Calculations on MoHfCN (R3m) with PET-MAD-S 1.6 (machine-learned potential) (remark: without LO-TO splitting) yield a top zone-centre optical mode of 638 cm⁻¹.
With DFT-r2SCAN, we obtain for Zn$_6$CuRuSr$_2$ (C2/m) ((001)-plane biaxial strain: +2%) a lattice parameter a of 11.34 Å, a lattice parameter b of 6.571 Å, a unit cell dimension c of 6.745 Å, a ρ of 5.832 g/cm³, an average nearest-neighbor distance of 2.565 Å and a minimum first-shell distance around Sr of 3.336 Å.
Calculations on SbBSe (R-3m) ((0001)-plane biaxial strain: +1.5%) with DFT-HSE06 yield a DOS within ~0.2 eV of E$_F$ of 0.104 states/eV per atom.
Calculations on MnCa$_2$Br$_6$ (R-3) with GW (G0W0 from HSE06) yield a calculated band-gap energy of 6.24 eV.
Calculations on Pd$_2$LaSb (Fm-3m) with PBEsol+SOC yield a calculated band-gap energy of 0.00 eV.
Calculations on Ga$_2$CdMgBa (F222) with PET-OMat-S (machine-learned potential) (remark: without LO-TO splitting) yield a top zone-centre optical mode of 214 cm⁻¹.
With rev-vdW-DF2, we obtain for Bi$_2$TeI (R-3m) (under biaxial strain of -2.4% in the (0001) plane, other dimensions fixed) an energy difference ΔE with respect to the unstrained lattice of 9.460 meV atom⁻¹ and a mean in-plane stress (negative in compression) of -1.756 GPa.
With DFT-HSE06, we obtain for BiInNa$_2$I$_6$ (R3) ((0001)-plane biaxial strain: +1%) a calculated band-gap energy of 2.30 eV.